When wurtzite ZnTe in P63mc (started as wurtzite) is calculated with PBEsol, the energy relative to the P63mc (form 1) structure is 2.52 meV/atom.